First-principles data

interstitial C at the asymmetric 52.2° grain boundary (3 -4 0)/(2 -11 10) (Σ75) in fcc Ir, site ranked 82 of 160 from the most stable by a learned potential, 0.9 solute atoms per nm² by RPBE (remark: not checked against measurements) -> segregation energy relative to the most stable bulk Ir site (negative = bound) -0.72 eV